First-principles data

cubic Ba2 Cr1 Nb1 O6 (No. 225) / DD-r²SCANH (remark: not the ground state) / maximum site-projected spin moment: 2.816 μ_B
orthorhombic Ba1 Fe1 O5 Sr2 (No. 71), spin-polarized, FM / WC (remark: doubtful: the k-mesh, or the interpolation on it, may be too coarse) / maximum site-projected spin moment: 2.389 μ_B
rhombohedral Nd1 Rb1 S2 (No. 166), under +1.5% shear between [0001] and [11-20] / PBEsol+SOC / maximum site-projected spin moment: 2.833 μ_B / maximum magnitude of the site-projected orbital moment: 1.863 μ_B
MnS (P63mc) / HSE06 (remark: not the ground state) / maximum site-projected spin moment: 4.547 μ_B [expt.: ordered moment = 5 μB (wurtzite, for Mn)]
tetragonal C1 Co1 Sc1 (No. 131), AFM stacking of FM (110) layers / PBEsol (remark: doubtful) / maximum site-projected spin moment: 0.441 μ_B
tetragonal Cl2 Cr1 F4 La1 (No. 139), +2% isotropic strain within the (001) plane / r²SCAN+rVV10 / maximum site-projected spin moment: 2.560 μ_B / orbital contribution to the magnetic moment of the most magnetic element: -0.031 μ_B / strain energy: 10.71 meV per atom / average in-plane stress (tensile positive): 3.573 GPa
trigonal Pt1 Se8 Sn2 V1 (No. 156), under uniaxial strain of +1.6% in the [0001] direction, other dimensions fixed / HSEsol / maximum site-projected spin moment: 1.542 μ_B
CrPtF6 (P-31c), on the lattice of CoPtF6 / HSE06 / maximum site-projected spin moment: 2.895 μ_B
V2OF5 (C2), -2.4% biaxial strain in the (001) plane / PBEsol (remark: doubtful: differences from other cells or methods may come from unequal k-meshes, smearings or other settings) / maximum site-projected spin moment: 1.091 μ_B
tetragonal Cu1 Mn1 Rb1 Te2 (No. 119), -1.2% strain applied along the [001] axis / HSE06 / maximum site-projected spin moment: 4.448 μ_B / strain energy: 0.474 meV per atom / longitudinal stress in uniaxial tension (+) or compression (−): -0.357 GPa
tetragonal Ba1 Ca1 Mn1 O4 (No. 107) / HISS / maximum site-projected spin moment: 2.756 μ_B
1T-vanadium diselenide (No. 164), pressurized to 1.5 GPa / HSEsol / maximum site-projected spin moment: 1.392 μ_B
trigonal Hg2 Mn6 S7 Se1 (No. 156) / r2SCAN (remark: not the ground state) / maximum site-projected spin moment: 4.480 μ_B
rhombohedral C2 Ni1 O6 Pb1 (No. 166), pressurized to 7.5 GPa / HSE06 / maximum site-projected spin moment: 1.760 μ_B
rhombohedral Bi2 Fe1 O6 Sr1 (No. 146) / HSE06 / maximum site-projected spin moment: 4.179 μ_B
USn3 (P4/mmm), +3% biaxial strain in the (110) plane / HSE06 (remark: doubtful: the result may have an error that comes from the set-up or the analysis) / maximum site-projected spin moment: 2.548 μ_B
tetragonal Ba2 Co1 N1 Pt1 (No. 123), with the lattice vectors of Ca2CoPtN / TM (remark: doubtful) / maximum site-projected spin moment: 0.098 μ_B
monoclinic Cr1 F6 Ga1 In1 (No. 5) / PBEsol+SOC / maximum site-projected spin moment: 3.674 μ_B / maximum magnitude of the site-projected orbital moment: 0.018 μ_B
tetragonal Ni1 O4 Y2 (No. 139), with the lattice vectors of La2NiO4 / GAM / maximum site-projected spin moment: 1.295 μ_B
BaMnSb2O8 (C2/m), on the lattice of BaMnAs2O8 / HSE06 / maximum site-projected spin moment: 2.895 μ_B
LiSc2OsO6 (P21/c) / PBEsol / maximum site-projected spin moment: 1.959 μ_B
tetragonal Cr1 F6 Ta1 (No. 139) / PBEsol / maximum site-projected spin moment: 4.005 μ_B
trigonal F6 Mn2 Pb1 (No. 162), AFM stacking of FM (0001) layers / HSE06 / maximum site-projected spin moment: 4.641 μ_B
trigonal F6 Ge1 Ir1 (No. 147) / r2SCAN / maximum site-projected spin moment: 0.266 μ_B
cubic Mn3B7O13Br boracite, collinear up-up-down state / PBEsol+U / maximum site-projected spin moment: 4.163 μ_B / E − E(FM start): -0.685 meV per Mn atom
hexagonal cesium vanadium trichloride (No. 194) / PBEsol / maximum site-projected spin moment: 1.727 μ_B [expt.: ordered moment = 1.97 μB (CsNiCl3 type, for V)]
trigonal Cl6 Cs1 Ir1 Ni1 (No. 149) / HLE17 / maximum site-projected spin moment: 1.484 μ_B
rhombohedral K1 Se2 Sm1 (No. 166), +2% strain applied along the [11-20] axis / HSE06 / maximum site-projected spin moment: 4.977 μ_B
monoclinic Cr2 Ga2 S5 Se1 (No. 8), AFM stacking of FM (001) layers / rev-vdW-DF2 / maximum site-projected spin moment: 2.835 μ_B / energy relative to the FM-initialized state: 9.29 meV per Cr atom
trigonal Ba1 Cl6 Co2 (No. 162) / HSE06 / maximum site-projected spin moment: 2.634 μ_B
monoclinic C4H12Br4CuN2 (No. 15), pressurized to 6 GPa / r²SCAN+D4 / maximum site-projected spin moment: 0.480 μ_B
trigonal Ba1 F6 Mn2 (No. 162), collinear up-up-down state / r2SCAN / maximum site-projected spin moment: 4.263 μ_B / E − E(FM start): -0.012 meV per Mn atom